Ba₆AlGaO₁₀ (I4̄2m, #121); AM05 (remark: doubtful: it includes the strain energy of another functional's geometry); mixing enthalpy with respect to I4/mcm Ba₃AlO₅ and I4/mcm Ba₃GaO₅ 0.792 meV per atom